{"formula": "WC", "sg": "#187", "case": "interstitial S (S_i) diffusion, at rest S takes a site of C and pushes that atom out, at the highest saddle for diffusion in three dimensions, S next to 3 W and 6 C", "xc": "r2SCAN", "shortest S-W distance [Å]": 2.06, "shortest S-C distance [Å]": 2.26, "distance of S from the nearest ideal W site [Å]": 1.68, "length of S's hop [Å]": 2.82}